First-principles data

1. Ga6Se5S (space group P3m1), Ge on the Ga site (site 4 of 6), on 1 of 24 sublattice sites: PBEsol+D3 theoretical gap between the highest occupied and lowest unoccupied levels 0.000 eV
2. RbTe (space group Pbam), Ca on the Rb site, on 1 of 16 sublattice sites: DSH theoretical gap between the highest occupied and lowest unoccupied levels 1.872 eV, net spin magnetization integrated over the cell 1 Bohr magnetons, largest on-site spin moment 0.180 Bohr magnetons
3. ordered Cd0.25Hg0.75S0.25Te0.75 (space group Amm2), Sb on the Te site (next to 4 Hg), Sb doping level: 8.33%: PBEsol theoretical gap between the highest occupied and lowest unoccupied levels 0.000 eV
4. NaCuTiS3 (space group Pnma), Ni substituting for Cu, 1 in 8: r2SCAN theoretical gap between the highest occupied and lowest unoccupied levels 0.198 eV
5. chalcopyrite MgGeP2, Mo on the Ge site, on 1 of 10 sublattice sites: HSE06 theoretical gap between the highest occupied and lowest unoccupied levels 0.997 eV
6. D4-ordered AgSbTe2, Cl on the Te site, Cl doping level: 12.5%: HSE06 theoretical gap between the highest occupied and lowest unoccupied levels 0.000 eV
7. zinc blende HgSe (space group F-43m), Be on the Hg site, on 1 of 16 sublattice sites: HSE06 theoretical gap between the highest occupied and lowest unoccupied levels 0.030 eV
8. SrSnHf2O6 (space group R3), neutral O vacancy (next to 2 Hf and 1 Sn), 30-atom host supercell: SCAN+rVV10 theoretical gap between the highest occupied and lowest unoccupied levels 1.278 eV
9. PbSn2Se2Te (space group P3m1), Ga substituting for Sn (next to 3 Se and 3 Te), 1 in 8: HSE06 theoretical gap between the highest occupied and lowest unoccupied levels 0.000 eV
10. ordered Hf0.75Ti0.25O2 (space group Pm), P on the O site (site 4 of 8), on 1 of 32 sublattice sites: GW (G₀W₀@r²SCAN) theoretical gap between the highest occupied and lowest unoccupied levels 1.295 eV
11. ordered K0.5Na0.5MgP (space group P4mm), neutral P vacancy (site 1 of 2), 24-atom host supercell: HSE06 theoretical gap between the highest occupied and lowest unoccupied levels 0.000 eV
12. Sr2CuF6 (space group Cmce), neutral Cu vacancy, 36-atom cell: DD-r²SCANH theoretical gap between the highest occupied and lowest unoccupied levels 3.131 eV, net spin magnetization integrated over the cell 5 Bohr magnetons, largest on-site spin moment 1.478 Bohr magnetons